Simulation summary

According to GGA-PBEsol, magnesium cadmium telluride (MgCdTe2) (I-42d, No. 122) (+2% uniaxial strain along [001]) has an average volume per atom of 33.9 Å³/atom.